First-principles data

We ran r2SCAN+rVV10 on the reaction Si-O + NH3 → Si-NH2 + H-O of one molecule with one Si-O bond in La2Si2O7 in non-crystalline form (at one 1.64 Å bond picked for a low product, with the attacked Si bonded to 4 O, and the leaving O to 1 Si and 2 La at angles of 86° and 165° to the bond, with the molecule beside it, before it reacts) (remark: a learned potential made the glass; other bonds change too) and found that its distance from the attacked Si to the leaving O is 1.63 Å, its distance from the attacked Si to the molecule's N is 5.20 Å, its distance from the molecule's N to the transferred H is 1.02 Å and its distance from the leaving O to the transferred H is 4.39 Å.
When the reaction Si-O + HBr → Si-Br + H-O of one molecule with one Si-O bond in amorphous carbon-doped silicon oxide (SiCOH) with a methyl/Si molar ratio of one third (represented by Si30C10O55H30) (at one 1.63 Å bond picked for a low product, with the attacked Si bonded to 3 O and 1 C, and the leaving O to 2 Si at an angle of 151° to the bond, with the molecule beside it, before it reacts) is calculated with r2SCAN+rVV10 (remark: the glass is a bond-switching model), the distance from the attacked Si to the leaving O is 1.66 Å, the distance from the attacked Si to the molecule's Br is 3.74 Å, the distance from the molecule's Br to the transferred H is 1.44 Å and the distance from the leaving O to the transferred H is 1.88 Å.
When the reaction Si-O + HCl → Si-Cl + H-O of one molecule with one Si-O bond in Si40O40N18C10H14 model of amorphous SiOCN with 11 at.% hydrogen (TS structure, for one Si–O bond (1.62 Å, Si–O–Si angle 111°) chosen for a low-lying TS, with 3 O and 1 N around the attacked Si and 2 Si around the leaving O) is calculated with r2SCAN+rVV10 (remark: the glass is a bond-switching model; the attacked bond doesn't fully break), the distance from the attacked Si to the leaving O is 1.83 Å, the distance from the attacked Si to the molecule's Cl is 2.22 Å, the distance from the molecule's Cl to the transferred H is 2.07 Å and the distance from the leaving O to the transferred H is 0.98 Å.
When the reaction Si-OH + H2S → Si-SH + H2O of one molecule with one Si-OH bond in amorphous SiO2 (OH/Si = 1/6, modeled as Si36O75H6) (at one 1.61 Å bond picked for a low transition state, with the attacked Si bonded to 4 O, and the leaving O to 1 H and 1 Si at an angle of 125° to the bond, with the molecule beside it, before it reacts) is calculated with r2SCAN+rVV10 (remark: the glass is a bond-switching model), the distance from the attacked Si to the leaving O is 1.61 Å, the distance from the attacked Si to the molecule's S is 5.02 Å, the distance from the molecule's S to the transferred H is 1.34 Å and the distance from the leaving O to the transferred H is 4.54 Å.